Compound  Symmetry  Functional  Occupied I 5p band center relative to the Fermi level [eV]
ScPuI4  P2/m  r2SCAN+rVV10  -4.60